{"compound": "V3RuTe6", "space_group": "No. 148", "method": "PBEsol", "remark": "not the ground state", "mass density [g/cc]": 7.543, "average distance from each atom to its closest neighbor [Å]": 2.682, "a [Å]": 6.645, "c-axis lattice parameter [Å]": 17.61, "average distance from Ru to its 6 nearest neighbors [Å]": 2.678, "average distance from V to its 6 nearest neighbors [Å]": 2.701}
{"compound": "LaZnNiGe2", "space_group": "I-4m2", "system": "(100) surface, 4.1 Å film", "method": "HSE06", "work function φ [eV]": 3.86}
{"compound": "HfMnO4", "space_group": "No. 13", "system": "(010) slab, film 5.1 angstroms in thickness", "method": "CHGNet 0.3.0 (machine-learned potential)", "remark": "not the ground state", "specific surface energy [J/m²]": 0.77}
{"compound": "Zr5Ag", "space_group": "P4/mmm", "system": "(101) surface, 9.2 Å film", "method": "HSE06", "computed energy band gap [eV]": 0.00}
{"compound": "NiI3", "space_group": "R-3", "system": "sheet, 1 layer", "method": "LDA", "work function φ [eV]": 5.64}
{"compound": "HgTl2SnI4", "space_group": "C2/m", "system": "(010) surface, 4.6 Å film", "method": "HSE06", "average distance from each atom to its closest neighbor [Å]": 3.160, "slab thickness between the outermost nuclei [Å]": 5.895, "shortest nearest-neighbor distance [Å]": 2.891}
{"compound": "TaWN2", "space_group": "No. 36", "system": "(010) slab, film 8.7 angstroms in thickness", "method": "BEEF-vdW", "density of electronic states g(E) within roughly 0.2 eV on either side of the Fermi level [states/eV per atom]": 0.347}
{"compound": "Cd6ZnSe3Te4", "space_group": "No. 1", "system": "neutral Te interstitial (Te_i), supercell size: 28 atoms", "method": "HSE06", "computed largest Eg near the Fermi energy [eV]": 1.206, "computed energy gap between occupied and unoccupied states [eV]": 1.206}